Computed values

According to r²SCAN, Ta₈C₆N₃ (P3̄1m, No. 162) (rich: C) has a surface energy of the lowest termination of the easiest face at the C-rich limit of 0.92 J/m² and a work function of the lowest termination of the easiest face where C is richest of 5.57 eV.
At the r²SCAN level, W₃PtC₂ (P6̄m2, No. 187) (rich: C) shows a surface energy of the lowest termination of the easiest face at the C-rich limit of 2.06 J/m² and a work function of the lowest termination of the easiest face at the C-rich limit of 4.93 eV.
According to r²SCAN, Hf3Ta2W2B6C4 (P-6m2) (rich: C) has a surface energy of the lowest termination of the easiest face at the C-rich limit of 2.67 J/m² and a work function of the lowest termination of the easiest face at the C-rich limit of 6.18 eV.
At the r²SCAN level, Re₄CN (P6̄m2, No. 187) (rich: C) shows a surface energy of the lowest termination of the easiest face at the C-rich limit of 1.46 J/m².
According to r²SCAN, W₃Au₂C₂ (P6₃/mmc, No. 194) (rich: C) has a surface energy of the lowest termination of the easiest face at the C-rich limit of 1.03 J/m² and a work function of the lowest termination of the easiest face at the C-rich limit of 4.88 eV.
According to PBEsol, Re7CN2 (P-6m2) (rich: C) has a surface energy of the lowest termination of the easiest face at the C-rich limit of 1.34 J/m² and a work function of the lowest termination of the easiest face at the C-rich limit of 6.65 eV.
At the r²SCAN level, HfTi₂Nb₂C₄As (R3̄m, No. 166) shows a surface energy of the lowest termination of the easiest face at the C-rich limit of 1.21 J/m² and a work function of the lowest termination of the easiest face at the C-rich limit of 5.58 eV.
At the r²SCAN level, Hf2Ti2C3As (P63/mmc) (rich: C) shows a surface energy of the lowest termination of the easiest face at the C-rich limit of 1.11 J/m² and a work function of the lowest termination of the easiest face at the C-rich limit of 5.28 eV.
At the r²SCAN level, Be₂B₅C₅ (P2₁/m, No. 11) (rich: C) shows a surface energy of the lowest termination of the easiest face at the C-rich limit of 0.56 J/m² and a work function of the lowest termination of the easiest face at the C-rich limit of 3.52 eV.
At the r²SCAN level, Ta₅B₂C₄ (P6̄m2, No. 187) (rich: C) shows a surface energy of the lowest termination of the easiest face at the C-rich limit of 2.89 J/m² and a work function of the lowest termination of the easiest face at the C-rich limit of 6.40 eV.